DFT results

With HSE06, we obtain for WV$_{2}$IrO$_{8}$(010) surface (Imm2, no. 44) (film thickness 9.9 Å) a net magnetic moment μ of 0.2 μ_B/atom.